Computed values

| Crystal | Space group | Theory | Result |
|---|---|---|---|
| Zn6InGa12 | R-3m | r2SCAN | mean atomic volume 18.0 Å^3/atom |
| Sr2Ni15Zn2 | R-3m | r2SCAN | Ni 3d orbital occupancy per atom 8.9; band center ε_3d − EF of occupied Ni states -1.94 eV; Zn 3d orbital occupancy per atom 10; band center ε_3d − EF of occupied Zn states -7.55 eV |
| Mn2Co4Sn2C | I4/mmm | r2SCAN | nearest-neighbour Co–C distance 1.92 angstrom; nearest-neighbour Mn–C distance 2.04 angstrom; nearest-neighbour Co–Sn distance 2.67 angstrom |
| Sc2InS4 | Fd-3m | r2SCAN | avg. Bader charge (Sc) 1.84 e; avg. Bader charge (In) 1.21 e; avg. Bader charge (S) -1.22 e |